Crystal; System; Functional; Remark; NQCC C_Q for ¹⁷O [MHz]
amorphous InGaZnO4 (a-InGaZnO4); "O atom (bonded to 3 Ga; 2.99 Å from the defect) at an O vacancy holding two H (charge +2; as one H on metal and a hydroxyl; the missing O was bonded to 1 In, 1 Ga and 1 Zn; nearest metals Ga at 1.8 Å, In at 2.4 Å, Zn at 2.5 Å, Zn at 3.0 Å and Ga at 3.6 Å)"; LAK on r2SCAN geometries; "such values missed their lab check; a learned potential made the glass"; 5.77